Calculated properties

r2SCAN+rVV10 predicts that the etch step (*Si)2(*SiH)Si• + XeF2(g) → (*Si)2(*SiH)SiF + XeF(g) (the dangling bond taking F from XeF2) on (100) silicon with a 2×1 dimer reconstruction and every dimer atom singly H-terminated (supercell cross-section 1.18 nm²) (remark: this method missed its lab check on barriers; no saddle was found; semilocal DFT tends to lower or remove radicals' barriers) has a ΔE‡ relative to the initial state of the path of 0.00 eV. RPBE//r2SCAN+rVV10 predicts that the reaction Y-O-H* + AlMe3 → Y-O-AlMe2* + CH4 (next cycle's ligand exchange; following O-H* + YCp3 → O-Y(C5H5)2* + CpH and then O-Y(C5H5)2* + H2O → O-Y(C5H5)(OH)* + CpH and then O-Y(C5H5)(OH)* + H2O → O-Y(OH)2* + CpH; the grafted Y is bonded to three O and one OH of the surface) on α-cristobalite SiO2(101) with a single-silanol surface concentration of 4.9 × 10¹⁴ cm⁻² (slab area 1.63 nm² per cell) (remark: r2SCAN+rVV10 missed its lab check on barriers; a surface group had already gained or lost an atom, unlike in the equation; the starting fragment isn't quite the equation's) has a reaction barrier with respect to the adsorbed initial state of 0.97 eV, a transition-state energy relative to the separated reactants of -0.06 eV and a reverse energy barrier from the product state before desorption of 1.82 eV. HSE06-D3(BJ)//r2SCAN+rVV10 predicts that the reaction CH3(g) + H* → CH4(g) (abstraction by a radical) at a surface N adatom on H-covered AlN(0001)-2×2 with N adatoms (1.00 nm² cell) (remark: r2SCAN+rVV10 missed its lab check on barriers; a higher saddle may lie on the way; an electron probably moves on adsorption; the barrier may be largely the molecule's release from another site; the surface has already gained unpaired spins) has an energy barrier measured from the adsorbed state of 1.24 eV. rev-vdW-DF2//r2SCAN+rVV10 predicts that the ligand transfer O* + Hacnac → O-H* + acnac* (acnac = 4-iminopent-2-en-2-olate), which hands acnac to a top Mg atom (originally bonded to 5 O) on MgO(100) at zero adsorbate coverage (1.41 nm^2 surface supercell) (remark: not checked against measurements; the ligand ends on another atom) has an energy barrier from the adsorbed state of 0.37 eV, a transition-state energy relative to the separated reactants of -0.56 eV, an energy barrier for the back reaction of 0.07 eV and a highest overall barrier between any state and a later state on the energy profile of 0.37 eV. rev-vdW-DF2//r2SCAN+rVV10 gives the etch step (*Ge)2(*SiH)Ge• + CH3Cl(g) → (*Ge)2(*SiH)GeCl + CH3(g) (the dangling bond taking Cl from CH3Cl) on Si0.5Ge0.5(100)-(2×1), with one H on each dimer atom (1.22 nm² cell) (remark: r2SCAN+rVV10 missed its lab check on barriers; one random arrangement of the alloy; semilocal DFT tends to lower or remove radicals' barriers) an activation energy E_a with respect to the adsorbed reactant state of 0.45 eV, a transition-state energy relative to the separated reactants of 0.20 eV, a backward activation energy E_a,b (adsorbed products as reference) of 0.16 eV and an effective barrier (largest energy rise from an earlier to a later state along the pathway, including desorption) of 0.45 eV. RPBE//r2SCAN+rVV10 predicts that the ligand transfer O* + COF2 → O-COF* + F*, which hands F to a top Al atom (originally bonded to 3 O) on pristine α-Al2O3(0001) (1.37 nm^2 surface supercell) (remark: not checked against measurements; a barrierless path may exist; a higher saddle may lie on the way; the saddle covers only a later part of the step) has an energy barrier from the adsorbed state of 0.21 eV and a transition-state energy relative to the separated reactants of -0.10 eV. r2SCAN+rVV10 predicts that the reaction In(CH3)2* → InCH3* + CH3* (decomposition of an adsorbed fragment; the group's CH3 moves to a surface Ga atom that is three or more bonds from its site, and its In atom bonds to a surface Ga atom that is bonded to its site) at two bonded surface atoms (Ga-CH3 and Sb-In(CH3)2) on otherwise bare GaSb(110) (periodic surface cell, 1.58 nm²) (remark: this method missed its lab check on barriers; the surface rearranged as it relaxed) has an activation barrier of 1.20 eV and an activation energy for the back reaction of 0.99 eV. HSE06-D3(BJ)//r2SCAN+rVV10 gives the etch step (*Ge)2(*GeH)Ge(OH) + HF(g) + HF(g) → (*Ge)2GeF(OH) + *GeH2 + HF(g) (HF breaking the Ge-Ge dimer bond, with a second HF as the proton's relay) on Ge(100)-(2×1), with one OH and one H on each dimer, and every OH on the same side of the row (at the Ge that starts bonded to O at 1.80, Ge at 2.44, Ge at 2.45 and Ge at 2.51 Å, whose 2.51 Å bond breaks, 1.28 nm² cell) (remark: r2SCAN+rVV10 missed its lab check on barriers; the relay never takes the proton) an activation energy E_a with respect to the adsorbed reactant state of 1.84 eV, a transition-state energy relative to the separated reactants of 0.29 eV and a reverse activation energy from an intermediate of 1.51 eV. r2SCAN+rVV10 gives the ligand transfer F* + Al(CH3)3 → CH3* + AlF(CH3)2, which hands CH3 to a top La atom (originally bonded to 9 F; already with 1 CH3 in place of as many F) on (0001) facet of LaF3 (1.33 nm^2 surface supercell) (remark: this method missed its lab check on barriers; a higher saddle may lie on the way; a lower path may exist) an energy barrier from the adsorbed state of 1.67 eV, a transition-state energy relative to the separated reactants of 0.13 eV and a transition-state energy relative to the adsorbed products of 0.39 eV. ωB97M-V//r2SCAN+rVV10 with a CCSD(T) cluster correction gives the reaction N-SiH2Cl* + H → N-SiH2* + HCl (ligand's removal by a hydrogen atom; following N-H* + SiH2Cl2 → N-SiH2Cl* + HCl; the grafted Si is bonded to one NH of the surface) on β-Si3N4 (0001) surface with NH2 and NH densities of 6.0 and 6.0 nm⁻², respectively (periodic surface cell, 1.50 nm²) (remark: not checked against measurements; a lower path may exist) an energy barrier measured from the adsorbed state of 0.94 eV, a transition-state energy relative to the separated reactants of 0.91 eV, an energy barrier of the reverse surface reaction, from adsorbed products of 0.60 eV and an overall reaction barrier, maximum energy rise from any state to a subsequent state, including product desorption of 0.94 eV. r2SCAN+rVV10 gives the reaction MoOCl4 → MoOCl3* + Cl* (dissociative adsorption) on clean Rh(111) (periodic surface cell, 0.99 nm²) (remark: this method missed its lab check on barriers; no saddle was found; r2SCAN+rVV10's magnetism here may be an artefact; the barrier from the intact adsorbed state is unknown) an E_a (relative to the path's starting point) of 0.00 eV. r2SCAN on r2SCAN+rVV10 geometries predicts that the reaction Si-O + H2O → Si-OH + H-O of one molecule with one Si-O bond in a-TiSi2O6 (mean value for 3 representative bonds) (remark: barely checked against measurements; a learned potential made the glass; probably about 0.2 eV too low, to judge by coupled cluster on molecules; the search is unsure in glasses with a metal; at some sites the attacked bond doesn't fully break; at some sites a higher saddle may lie on the way; at some sites it includes the molecule's move from another atom, where it may react more easily) has a ΔE‡ relative to the molecule's lowest minimum beside the bond of 1.76 eV. RPBE//r2SCAN+rVV10 gives the ligand transfer Cl* + Ga(CH3)3 → CH3* + GaCl(CH3)2, which hands CH3 to a top Cu atom (originally bonded to 3 Cl) on (110) facet of CuCl (1.60 nm^2 surface supercell) (remark: r2SCAN+rVV10 missed its lab check on barriers; a higher saddle may lie on the way; a lower path may exist; other bonds change too; the whole slab distorted, so it may not be the real surface) an energy barrier from the adsorbed state of 0.89 eV, a transition-state energy relative to the separated reactants of 1.31 eV and a transition-state energy relative to the adsorbed products of 0.68 eV. rev-vdW-DF2//r2SCAN+rVV10 gives the reaction O-SnBr3* + H2O → O-SnBr2(OH)* + HBr (co-reactant's ligand exchange; following O-H* + SnBr4 → O-SnBr3* + HBr; the grafted Sn is bonded to one O and one OH of the surface) on hydroxylated bixbyite In2O3(111), with 3.4 bridging OH per nm² (1.78 nm² cell) (remark: r2SCAN+rVV10 missed its lab check on barriers; a higher saddle may lie on the way; a lower path may exist; the barrier may be largely the molecule's release from another site) an energy barrier measured from the adsorbed state of 1.43 eV, a transition-state energy relative to the separated reactants of 0.49 eV, an energy barrier of the reverse surface reaction, from adsorbed products of 0.09 eV and an overall reaction barrier, maximum energy rise from any state to a subsequent state, including product desorption of 1.61 eV. ωB97M-V//r2SCAN+rVV10 gives the reaction SiH2Cl2(g) + H* → SiHCl2* + H2(g) (exchange with a surface group; the two bonds swap partners) at a surface Sn atom next to Ge on Ge(001)-(2×1)-H surface (periodic surface cell, 2.56 nm²) (remark: not checked against measurements; a lower path may exist) an energy barrier measured from the adsorbed state of 2.49 eV, a transition-state energy relative to the separated reactants of 2.15 eV, an energy barrier of the reverse surface reaction, from adsorbed products of 2.63 eV and an overall reaction barrier, maximum energy rise from any state to a subsequent state, including product desorption of 2.49 eV. HSE06-D3(BJ)//r2SCAN+rVV10 gives the reaction O-TiCl3* + H2O → O-TiCl2(OH)* + HCl (co-reactant's ligand exchange; following O-H* + TiCl4 → O-TiCl3* + HCl; the grafted Ti is bonded to one O and two OH of the surface) on hydroxylated (0001) slab of hexagonal La2O3 bearing 10.0 OH per square nanometer of surface (periodic surface cell, 1.20 nm²) (remark: r2SCAN+rVV10 missed its lab check on barriers; the barrier may be largely the molecule's release from another site) an energy barrier measured from the adsorbed state of 1.03 eV, a transition-state energy relative to the separated reactants of 0.06 eV, a reverse activation energy from an intermediate of 0.88 eV and an overall reaction barrier, maximum energy rise from any state to a subsequent state, including product desorption of 1.59 eV. ωB97M-V//r2SCAN+rVV10 predicts that the ligand transfer F* + SiHCl(CH3)2 → Cl* + SiHF(CH3)2, which hands Cl to a top Ga atom (originally bonded to 5 F) on amorphous GaF3 (1.39 nm^2 surface supercell) (remark: r2SCAN+rVV10 missed its lab check on barriers; one site of one small amorphous model) has an energy barrier from the adsorbed state of 0.25 eV, a transition-state energy relative to the separated reactants of -0.35 eV and a transition-state energy relative to the adsorbed products of 0.98 eV. rev-vdW-DF2 on r2SCAN+rVV10 geometries predicts that the reaction Si-Si + H2S → Si-SH + H-Si of one molecule with one Si-Si bond in hydrogenated amorphous silicon, with 10% H (modelled as H12Si108) (at one 2.39 Å bond picked for a low transition state, with the attacked Si bonded to 4 Si, and the leaving Si to 4 Si at angles of 94°, 120° and 124° to the bond) (remark: barely checked against measurements; a learned potential made the glass; other bonds change too; probably about 0.2 eV too low, to judge by coupled cluster on molecules) has a ΔE‡ relative to the molecule's lowest minimum beside the bond of 0.73 eV. rev-vdW-DF2//r2SCAN+rVV10 predicts that the reaction OH* + H* → H2O(g) (recombinative desorption) at an adatom and the nearest rest atom (N-H and In-OH) on InN(0001)-2x2 (N adatoms, otherwise H-covered) (periodic surface cell, 1.30 nm²) (remark: r2SCAN+rVV10 missed its lab check on barriers; a structure isn't fully relaxed; no saddle was found) has an activation barrier of 2.83 eV.